First-principles data

- pristine W(110), surface W atom (bonded to 10 W, and to O and C of the adsorbate; 0.1 Å above the adsorbate-free surface's top heavy atom; one of 2 alike) beside intact adsorbed tricarbonyl(1,3-cyclohexadiene)ruthenium, adsorbed at a surface density of 0.88 × 10¹⁴ per cm²: RPBE ΔSCF on r2SCAN+rVV10 geometries (remark: its lab check passed, but had no case like this; partly dissociated, with a bond stretched by over 18%) core-level W 4f7/2 binding energy (from the Fermi level, calibrated to one measured line) 31.57 eV, core-level W 4f7/2 binding-energy shift (relative to the substrate's own line) 0.18 eV